Relaxed structures from a DFT study of the reaction SiH3CH3* → SiH2CH3* + H* on Co/Si-terminated CoSi(100) precovered with 8.5 Cl per nm²

They can include metastable forms and reference structures, such as a clean host or a free molecule. Learned potentials proposed many of the starting structures, and made any amorphous part.

A slab (Cl10Co48Si48), relaxed in rev-vdW-DF2 with the first 48 atoms held:
106
Lattice="12.4992 0 0 -3.1248 9.3744 0 0 0 25" pbc="T T F"
Co 0 2.219 6
Co 6.25 2.219 6
Co 3.125 5.344 6
Co 9.374 5.344 6
Co 0 8.469 6
Co 6.25 8.469 6
Si 0.983 0 6.055
Si 7.232 0 6.055
Si 4.107 3.125 6.055
Si 10.357 3.125 6.055
Si 0.983 6.25 6.055
Si 7.232 6.25 6.055
Si 4.687 0.58 6.874
Si 10.937 0.58 6.874
Co 2.468 1.562 6.929
Co 8.718 1.562 6.929
Si 1.562 3.704 6.874
Si 7.812 3.704 6.874
Co -0.657 4.687 6.929
Co 5.593 4.687 6.929
Si -1.562 6.829 6.874
Si 4.687 6.829 6.874
Co 2.468 7.812 6.929
Co 8.718 7.812 6.929
Co 4.687 2.468 8.21
Co 10.937 2.468 8.21
Co 1.562 5.593 8.21
Co 7.812 5.593 8.21
Co -1.562 8.718 8.21
Co 4.687 8.718 8.21
Si 0.58 1.562 8.264
Si 6.829 1.562 8.264
Si 3.704 4.687 8.264
Si 9.954 4.687 8.264
Si 0.58 7.812 8.264
Si 6.829 7.812 8.264
Co 5.344 0 9.139
Co 11.594 0 9.139
Si 3.125 0.983 9.084
Si 9.374 0.983 9.084
Co 2.219 3.125 9.139
Co 8.469 3.125 9.139
Si 0 4.107 9.084
Si 6.25 4.107 9.084
Co -0.906 6.25 9.139
Co 5.344 6.25 9.139
Si 3.125 7.232 9.084
Si 9.374 7.232 9.084
Co 0.005 2.207 10.41
Co 6.255 2.207 10.41
Co 3.148 5.361 10.404
Co 9.398 5.361 10.404
Co -0.001 8.463 10.439
Co 6.249 8.463 10.439
Si 4.106 3.098 10.473
Si 10.356 3.098 10.473
Si 0.989 6.261 10.469
Si 7.239 6.261 10.469
Si -2.142 9.351 10.537
Si 4.107 9.351 10.537
Co 2.481 1.533 11.311
Co 8.731 1.533 11.311
Si 1.585 3.666 11.286
Si 7.834 3.667 11.287
Co -0.642 4.626 11.299
Co 5.608 4.627 11.299
Si -1.53 6.793 11.327
Si 4.719 6.793 11.327
Si 4.636 0.551 11.367
Si 10.885 0.551 11.367
Co 2.509 7.794 11.36
Co 8.758 7.794 11.36
Co 1.577 5.579 12.52
Co 7.827 5.58 12.52
Co 4.752 2.493 12.588
Co 11.001 2.492 12.587
Si 0.63 1.538 12.727
Si 6.88 1.537 12.727
Si 3.688 4.7 12.715
Si 9.938 4.7 12.715
Co -1.601 8.602 12.728
Co 4.649 8.602 12.728
Si 0.621 7.748 12.773
Si 6.871 7.748 12.772
Co 2.25 3.077 13.433
Co 8.5 3.077 13.433
Co -0.881 6.109 13.408
Co 5.368 6.109 13.408
Co 2.227 9.308 13.436
Co 8.477 9.308 13.436
Si 0.136 3.995 13.511
Si 6.385 3.996 13.51
Si 3.142 7.061 13.674
Si 9.393 7.061 13.674
Si 3.658 1.452 14.289
Si 9.908 1.452 14.289
Cl -0.933 9.256 14.875
Cl 5.317 9.256 14.875
Cl -0.529 4.892 15.413
Cl 5.721 4.895 15.414
Cl 5.192 0.67 15.664
Cl 11.441 0.671 15.664
Cl 2.696 2.948 15.689
Cl 8.945 2.948 15.689
Cl 2.745 6.733 15.723
Cl 8.997 6.734 15.724
